DFT results

Crystal & Symmetry & System & Functional & Remark & ¹⁷⁷Hf Fermi contact hyperfine interaction [MHz] & Dipolar ¹⁷⁷Hf hyperfine coupling constant T (A∥ = a$_{iso}$ + 2T) [MHz] \\
\hline
monoclinic HfO2 & P21/c & Nb on Hf's site next to Zr on Hf's site, charge 0, spin 1/2, about C1 symmetry, nucleus: Hf with 7 O at 2.04 to 2.24 Å, 3.41 Å from the atom with the most spin & HSE06 hybrid DFT & hardly checked against measurements for such a metal; the isotropic part lacks core polarization & 19.9 & 0.47 \\